Within r²SCAN, Ge on In's site at the In core of the 90° Shockley partial in InP (F-43m) (Burgers vector 1/6⟨112⟩, line along ⟨110⟩, glide plane (111), core structure: glide set, with the double-period reconstruction, one defect per 16.7 Å of line) is found to have a distance from Ge to its nearest atom (at the core, charge +1) of 2.37 Å, a Löwdin charge of Ge (at the core, charge +1) of 0.15 e, a distance of its best site from the core's centre (charge +1) of 3.0 Å and an excess Voronoi volume of its best site in the clean core (charge +1) of 8.8 %.